First-principles data

Compound  Case  Theory  Remark  Indium-115 quadrupole coupling constant eQV_zz/h [MHz]  Spin-up minus spin-down electron count in the atom's Voronoi cell [electrons]
bixbyite In₂O₃  Zn–Zn defect pair (Zn_In–Zn_In), charge -1, spin 1/2, on the In site with 6 O at a mean 2.18 Å and the In site with 6 O at a mean 2.19 Å, about C1 symmetry, nucleus: In with 6 O at 2.15 to 2.26 Å, 4.06 Å from the atom with the most spin  r²SCAN on HSE06 geometries  this charge is never the stable one  -113  -0.001